Computed values

Hf4PtPd in P4/mmm by optB88-vdW -> calculated band gap 0.00 eV
Sc2InGaO6 in P-3m1, at 1.5 GPa by GW (G0W0 from PBEsol) -> calculated band gap 3.63 eV